DFT results

Compound  System  Method  Remark  Result
Sn at the Σ11 symmetric tilt grain boundary of bcc Mo with boundary plane (332) and tilt axis [1-10]  substituting on the most open Mo site, one solute atom per 0.93 nm²  DFT-r2SCAN  this method missed its lab check  segregation energy from a substitutional site in bulk Mo (negative if bound) -0.74 eV
Al segregant at the Ti-terminated Mo(110)/TiN(111) coincidence interface  one solute atom per 0.98 nm², matched at 14:13 surface cells, rotated by 0.8°, TiN strained by 0.2% and -2.7%  DFT-PBEsol  not checked against measurements; an idealized interface, with no sites tried inside the TiN  segregation energy from a substitutional site in bulk Mo (negative if bound) (most stable site) -0.11 eV